1. P14S6 (Cm, #8): r²SCAN+D4 ΔHf -0.07 eV/atom